formula & case & method & remark & result \\
\hline
SiHN(CH3)2 adspecies on the Si termination of tetragonal WSi2(112) & - & rev-vdW-DF2 & the surface itself rearranges & shortest bond from adsorbate N to surface Si 1.87 Å; shortest bond from adsorbate Si to surface Si 2.50 Å; shortest bond from adsorbate Si to surface W 2.65 Å; C-N bond length within the adsorbate 1.48 Å; N-Si bond length within the adsorbate 2.04 Å; Si-H bond length within the adsorbate 1.50 Å \\
SiH3(NEt2) adsorbed on bare CoSi2(111), ending in a Si-Co-Si trilayer & coverage 0.91 per nm², intact & r2SCAN+rVV10 & at best metastable, as a reacted form is lower in r2SCAN+rVV10 & shortest bond from adsorbate N to surface Si 2.06 Å; largest change in Si-N bond length on adsorption 0.103 Å; largest change in C-N bond length on adsorption 0.058 Å; largest change in Si-H bond length on adsorption -0.012 Å \\
CH3NH2 adspecies on the Si termination of tetragonal MoSi2(112) & - & rev-vdW-DF2 & - & shortest bond from adsorbate N to surface Si 1.99 Å; C-H bond length within the adsorbate 1.10 Å; C-N bond length within the adsorbate 1.49 Å; N-H bond length within the adsorbate 1.03 Å \\
SiCl2N(C(CH3)(NCH3))(CH3) adsorbed on Ru/Si-terminated CsCl-type RuSi(110) & - & rev-vdW-DF2 & - & shortest bond from adsorbate N to surface Si 1.89 Å; shortest bond from adsorbate Si to surface Ru 2.33 Å; longest C-N bond length within the adsorbate 1.47 Å; C-C bond length within the adsorbate 1.50 Å; N-Si bond length within the adsorbate 1.85 Å; Si-Cl bond length within the adsorbate 2.12 Å \\
NH2 adsorbed on Si(111) with monolayer CH3 termination of the top Si atoms & molecularly adsorbed at 0.87 per nm² & r2SCAN+rVV10 & at best metastable, as a reacted form is lower in r2SCAN+rVV10; a bond of the surface opens & shortest bond from adsorbate N to surface Si 1.73 Å; largest change in N-H bond length on adsorption -0.025 Å \\
HNMe2 adsorbed on bare NiSi(010), in the setting Pnma, whose b is the shortest axis & molecularly adsorbed at 0.89 per nm² & rev-vdW-DF2 & may include a relaxation of the slab itself; the thin slab distorts; the surface is metastable, as it has a lower form & shortest bond from adsorbate N to surface Si 1.98 Å \\
CH3NH2* on the Si-terminated RhSi(011) surface (MnP structure type, axes b < a < c) & - & rev-vdW-DF2 & - & shortest bond from adsorbate N to surface Si 1.97 Å; C-H bond length within the adsorbate 1.10 Å; C-N bond length within the adsorbate 1.49 Å; N-H bond length within the adsorbate 1.03 Å \\
N adatom on the Si-terminated (110) surface of Mo5Si3 & - & rev-vdW-DF2 & - & shortest bond from adsorbate N to surface Si 1.80 Å; shortest bond from adsorbate N to surface Mo 1.99 Å \\
surface-bound SiFN(CH3)2 on IrSi (011) in the b < a < c axis setting, Si-terminated & - & rev-vdW-DF2 & - & shortest bond from adsorbate N to surface Si 1.96 Å; shortest bond from adsorbate Si to surface Ir 2.32 Å; shortest bond from adsorbate Si to surface Si 2.79 Å; C-N bond length within the adsorbate 1.49 Å; N-Si bond length within the adsorbate 1.91 Å; Si-F bond length within the adsorbate 1.62 Å \\
SiH2(NEt2)2 adsorbed on bare Si0.5Ge0.5(100), with buckled dimers (p(2×2)) & molecularly adsorbed at 0.41 per nm² & r2SCAN+rVV10 & one random arrangement of the alloy & shortest bond from adsorbate N to surface Si 1.97 Å; largest change in Si-N bond length on adsorption 0.156 Å; largest change in C-N bond length on adsorption 0.055 Å; largest change in Si-H bond length on adsorption -0.020 Å \\
CH2N* on Si-terminated NiSi2(111) & - & rev-vdW-DF2 & - & shortest bond from adsorbate N to surface Si 1.75 Å; longest C-H bond length within the adsorbate 1.11 Å; C-N bond length within the adsorbate 1.27 Å \\
atomic N adsorbed on bare C54-TiSi2(001) & surface concentration 0.64E14 cm-2 & rev-vdW-DF2 & may include a relaxation of the slab itself; the thin slab distorts; the surface is metastable, as it has a lower form & shortest bond from adsorbate N to surface Si 1.76 Å \\